brannerite-type CuV2O6 (space group C2/m) was studied in r2SCAN and HSE06, where its ε∞ equals 5.14, its lattice contribution to the static dielectric constant equals 9.00, its index of refraction equals 2.27, its optical anisotropy Δn equals 0.190, its sub-gap reflectivity R equals 0.150 and its clamped-ion polarisability equals 13.7 Å³ per formula unit.
rhombohedral Sr6ScGa(BO3)6 (space group R-3, #148) was studied in r2SCAN, where its calculated smallest direct band-gap energy Eg,dir equals 5.35 eV.
Within r2SCAN+rVV10, tetragonal MgSnSb2 (space group I-42d, #122) (600 K) is found to have an ω at 50% κph accumulation (100 nm grains) of 34 cm⁻¹ and an ω at 90% κph accumulation (100 nm grains) of 77 cm⁻¹.
Within r2SCAN + SOC, valence-band holes in rhombohedral PbMgF6 (space group R-3, #148) (remark: The holes are so heavy that they may hop rather than move in bands, which the calculation assumes) is found to have a thermoelectric power at 300 K and a carrier density of 1e+18 cm⁻³ of 846 μV/K, a thermoelectric power at 300 K and a carrier density of 1e+19 cm⁻³ of 647 μV/K, a thermoelectric power at 300 K and a carrier density of 1e+20 cm⁻³ of 449 μV/K and a thermoelectric power at 300 K and a carrier density of 1e+21 cm⁻³ of 251 μV/K.
4H-ZnS (space group P63mc, #186) was studied in r2SCAN, where its hole Fröhlich polaron binding energy equals 48 meV and its Fröhlich polaron binding energy Ep (electron) equals 22 meV.
Within r2SCAN, Ti3TaN4 (space group Pm-3m) is found to have a plasma frequency of 8.6 eV, an RMS Fermi speed of 0.81 ×10⁶ m/s, a logarithmic average phonon frequency ω_log of 24 meV, an Allen–Dynes root-mean-square phonon frequency ω2 of 33 meV, a λ⟨ω²⟩ of 1300 meV² and a phonon energy at which the cumulative electron-phonon coupling λ(ω) reaches half its total of 22 meV.
Mobile electrons in InN was studied in HSE06 + SOC, where its peak τ-scaled power factor σS²/τ at 300 K equals 0.99 ×10¹⁰ W/(m K² s), its peak τ-scaled power factor σS²/τ at 600 K equals 2.7 ×10¹⁰ W/(m K² s) and its peak τ-scaled power factor σS²/τ at 900 K equals 5.1 ×10¹⁰ W/(m K² s).
Within r2SCAN + SOC, mobile electrons in tetragonal ZnTiN2 (space group I-42d, #122) is found to have a peak τ-scaled power factor σS²/τ at 300 K of 3.6 ×10¹⁰ W/(m K² s), a peak τ-scaled power factor σS²/τ at 600 K of 9.7 ×10¹⁰ W/(m K² s) and a peak τ-scaled power factor σS²/τ at 900 K of 17 ×10¹⁰ W/(m K² s).